Calculated properties

4H-SiC in P63mc, nearest-neighbor As(Si)–O(i) pair, 4H polytype, charge 0, spin 1/2, on the quasi-cubic site of Si, about C1 symmetry, nucleus: C with 4 Si at 1.89 Å, 3.51 Å from the atom with the most spin; r²SCAN on HSE06 geometries (remark: this charge is never the stable one; probably depends on the cell's size; in a test radical the isotropic part was over 25% off the all-electron value); isotropic HFCC for ¹³C: 31.9 MHz; axial component b of the carbon-13 hyperfine tensor (A∥ = a + 2b): -0.06 MHz
an isolated pair of neutral Al and Te atoms, lowest electronic state found, positive if the Te end is positive; scalar-relativistic r²SCAN; electric dipole moment at an internuclear distance of 0.2 Å: 3.01 D; electric dipole moment at an internuclear distance of 0.25 Å: 0.85 D; electric dipole moment at an internuclear distance of 0.3 Å: -0.25 D; electric dipole moment at an internuclear distance of 0.35 Å: -0.92 D; electric dipole moment at an internuclear distance of 0.4 Å: -2.29 D; electric dipole moment at an internuclear distance of 0.45 Å: -1.49 D